Calculated properties

compound	symmetry	system	experiment	theory	remark	result
purple plague (AuAl2)	Fm-3m	-	-	r2SCAN+D3(BJ)	-	DOS within ~0.2 eV of E$_F$ 0.292 states/eV per atom; ⟨v$_F$⟩ 11.27 10⁵ m/s; arithmetic mean of the Voigt and Reuss shear moduli 46.25 GPa; modulus of elasticity (Hill average) 123.4 GPa; C11 167.4 GPa; C12 102.4 GPa
TaSi2C3	Imm2	+1% biaxial strain in the (001) plane	-	optB88-vdW	-	DOS within ~0.2 eV of E$_F$ 0.225 states/eV per atom
NbMoS$_3$Se	P3m1	pressure: 1.5 GPa	-	rev-vdW-DF2	-	DOS within ~0.2 eV of E$_F$ 0.470 states/eV per atom
Zr$_2$Rh$_4$AlSb	R-3m	(0001) plane strained biaxially by +2%	-	WC	-	DOS within ~0.2 eV of E$_F$ 0.491 states/eV per atom
NaCl-type tin monoarsenide	-	-	-	r²SCAN	-	DOS within ~0.2 eV of E$_F$ 0.304 states/eV per atom; ⟨v$_F$⟩ 15.26 10⁵ m/s
GeBiGaTe$_4$	R3m	(0001) plane strained biaxially by +2%	-	rev-vdW-DF2	doubtful	DOS within ~0.2 eV of E$_F$ 0.267 states/eV per atom
Pd2Si	P63/mmc	at 20 GPa	-	GGA-PBEsol	-	DOS within ~0.2 eV of E$_F$ 0.394 states/eV per atom
BiSbGa$_2$Te$_6$	Pm	[010] axis strained uniaxially by -0.75%	-	PBE+D3(BJ)	-	DOS within ~0.2 eV of E$_F$ 0.364 states/eV per atom; strain energy per atom 0.265 meV/atom; uniaxial stress (tension positive) -0.415 GPa
ilmenite TiFeO3	R-3	-	ordered moment 4 μB (for Fe, approximate, neutron diffraction)	r²SCAN	-	DOS within ~0.2 eV of E$_F$ 0.183 states/eV per atom; spin polarisation in the vicinity of the Fermi level -100 %; largest local spin magnetic moment μ$_{spin}$ 3.704 Bohr magnetons
ordered W$_{0.8}$Mo$_{0.2}$N	P-6m2	-	-	r²SCAN	-	DOS within ~0.2 eV of E$_F$ 0.540 states/eV per atom
RuNiAl2	P4/mmm	+1.6% biaxial strain in the (001) plane, other dimensions held	-	GGA-PBEsol	-	DOS within ~0.2 eV of E$_F$ 0.352 states/eV per atom; ⟨v$_F$⟩ 5.261 10⁵ m/s; strain energy per atom 8.496 meV/atom; half-trace of the in-plane stress tensor (compression negative) 6.503 GPa
calcite-type iron(II) carbonate	-	-	ordered moment 5 μB (calcite type, for Fe, neutron diffraction)	LDA	-	DOS within ~0.2 eV of E$_F$ 1.020 states/eV per atom; spin polarisation in the vicinity of the Fermi level -100 %; largest local spin magnetic moment μ$_{spin}$ 3.555 Bohr magnetons
GeC (germanium carbide)	Cm	same cell size and shape as SiC	-	r²SCAN	doubtful	DOS within ~0.2 eV of E$_F$ 0.151 states/eV per atom
rock salt titanium(III) nitride	Fm-3m	-	-	optB88-vdW	-	DOS within ~0.2 eV of E$_F$ 0.432 states/eV per atom; ⟨v$_F$⟩ 6.887 10⁵ m/s
Fe$_2$PtNi	P3m1	same cell size and shape as Ru$_2$PtNi	-	LDA	-	DOS within ~0.2 eV of E$_F$ 1.192 states/eV per atom; ⟨v$_F$⟩ 2.518 10⁵ m/s; spin polarisation in the vicinity of the Fermi level -66.52 %; largest local spin magnetic moment μ$_{spin}$ 2.702 Bohr magnetons
SnPbGe$_2$	P-4m2	-	-	optB86b-vdW	doubtful	DOS within ~0.2 eV of E$_F$ 0.132 states/eV per atom
Cr6Cu2CN	Fm-3m	+1.2% biaxial strain in the (111) plane	-	r²SCAN	-	DOS within ~0.2 eV of E$_F$ 1.264 states/eV per atom; strain energy per atom 2.620 meV/atom; half-trace of the in-plane stress tensor (compression negative) 3.413 GPa
ZrTi$_2$VC$_4$	Pmmm	(001) plane strained biaxially by -3.6%	-	vdW-DF-cx	-	DOS within ~0.2 eV of E$_F$ 0.297 states/eV per atom; strain energy per atom 51.47 meV/atom; half-trace of the in-plane stress tensor (compression negative) -23.40 GPa
ordered Sn$_{0.375}$Si$_{0.125}$Ge$_{0.5}$	P-43m	+2.4% biaxial strain in (001), no Poisson relaxation	-	GGA-PBEsol	-	DOS within ~0.2 eV of E$_F$ 0.045 states/eV per atom; strain energy per atom 11.36 meV/atom; half-trace of the in-plane stress tensor (compression negative) 2.817 GPa
Ga2S3	R-3c	on the lattice of In2S3	-	PBEsol+D3(BJ)	doubtful	DOS within ~0.2 eV of E$_F$ 0.036 states/eV per atom
ordered Al$_{0.5}$In$_{0.5}$As	P-3m1	-	-	LDA	-	DOS within ~0.2 eV of E$_F$ 0.434 states/eV per atom
Cd$_2$AgSn$_2$	I4$_1$/amd	-	-	GGA-PBE	-	DOS within ~0.2 eV of E$_F$ 0.411 states/eV per atom
NbOTe	Pmn21	-	-	rSCAN	-	DOS within ~0.2 eV of E$_F$ 0.615 states/eV per atom
Ta$_2$VN$_3$	P-6	same cell size and shape as Ta$_2$NbN$_3$	-	GGA-PBE	-	DOS within ~0.2 eV of E$_F$ 0.228 states/eV per atom; unscreened plasma energy averaged over polarisation directions 2.590 eV; in-plane Drude plasma frequency 2.573 eV; ħω_p,c 2.622 eV; orientationally averaged ρλ figure of merit 31.41 10⁻¹⁶ Ω m²; bulk resistivity × MFP, basal plane 30.12 10⁻¹⁶ Ω m²